First-principles data

intermetallic TiPt$_{8}$ (I4/mmm), (111) top surface, current along [10-1], single crystal with fully diffuse surfaces by r²SCAN + a Boltzmann size-effect model (remark: not checked against measurements; its bulk resistivity comes from a calculation that missed its lab check) → 295 K resistivity of a 5 nm-thick film 21.4 μΩ·cm, 295 K resistivity of a 10 nm-thick film 17.0 μΩ·cm, 295 K resistivity of a 20 nm-thick film 14.6 μΩ·cm
Al:HfO$_{2}$ in the antipolar Pbca phase, 6.25 cation% Al, with compensating V_O on 1.56% of O sites, clamped to the polar phase's (111) plane at -2% biaxial strain, in its own lowest orientation, one quasi-random Hf30Al2O63 cell by DFT-PBEsol (remark: not checked against measurements; the polar phase is strongly distorted) → total energy difference with respect to the Pca2_1 ferroelectric film 0.4 meV per formula unit